MgCaO2 [R-3m], -2.4% biaxial strain in the (0001) plane | r²SCAN | εs: 12